Computed values

r²SCAN+rVV10 predicts that a 5-layer stack of WSe2 in AbA CaC BcB CbC BcB stacking (sites lettered from the bottom, anions in capitals) has a lattice constant (fixed at the lone layer's) of 3.303 Å. rev-vdW-DF2 gives a 5-layer stack of BN in Ab Ca Ac Ca Ac stacking (sites lettered from the bottom, anions in capitals) (remark: not checked against measurements) a lattice constant (fixed at the lone layer's) of 2.509 Å, an interlayer binding energy (per interface) of 21.22 meV/Å², an electrostatic potential step (vacuum above minus below) of -138.3 mV and an out-of-plane 2D polarization (positive upward) of -1.225 pC/m. optB86b-vdW gives a 3-layer stack of WS2 in AbA CaC AcA stacking (sites lettered from the bottom, anions in capitals) (remark: not checked against measurements) a lattice constant (fixed at the lone layer's) of 3.168 Å, an interlayer binding energy (per interface) of 25.14 meV/Å², an electrostatic potential step (vacuum above minus below) of 57.3 mV and an out-of-plane 2D polarization (positive upward) of 0.507 pC/m. optB86b-vdW predicts that a stack of two identically oriented MoS2 monolayers gliding from the AbA BcB to the AbA CaC arrangement (at -2% biaxial strain, sites lettered from the bottom, anions in capitals) (remark: not checked against measurements) has a lattice constant (fixed at the lone layer's with this strain) of 3.098 Å, a change in the electrostatic potential step (vacuum above minus below) of 104.0 mV, a switchable 2D polarization (half the magnitude of the change in the vertical dipole per area) of 0.461 pC/m, a 2D elastic constant C11 of one layer of 160.6 N/m and a 2D elastic constant C12 of one layer of 36.4 N/m.